Computed values

[DFT-HSE06] Na3PO4 (Pmn21): calculated least direct gap = 5.80 eV
[r2SCAN+rVV10] ZnLi2GeO4 (No. 7): calculated least direct gap = 3.82 eV